{"formula": "wurtzite gallium mononitride", "case": "P dopant on a N site next to a Ga self-interstitial, charge +1, atom: P with 5 Ga at 2.24 to 2.32 Å, part of the defect", "xc": "HSE06 ΔSCF on r2SCAN geometries", "remark": "such values missed their lab check, which had only other elements", "P 2p BE shift referenced to the phosphorus-on-gallium defect with charge +2 [eV]": -5.31}